Calculated properties

With r2SCAN meta-GGA, we obtain for VRh (P4/mmm) (at 6 GPa) a change in volume of -2.239 %.
Calculations on SrCuTeO<sub>6</sub> (#149) with BEEF-vdW yield a net moment of 0.11 μB per atom.
Calculations on InGa<sub>4</sub>P<sub>4</sub>Sb (#44) (+2% biaxial strain in the (001) plane, other dimensions held) with PET-MAD-S 1.6+D3(BJ) (machine-learned potential) yield an energy relative to the unstrained cell of 8.412 meV/atom and a mean in-plane stress, positive in tension of 2.887 GPa.
Calculations on AlIn<sub>5</sub>P<sub>6</sub> (#157) with HSE06 hybrid DFT yield a calculated smallest direct gap of 1.851 eV.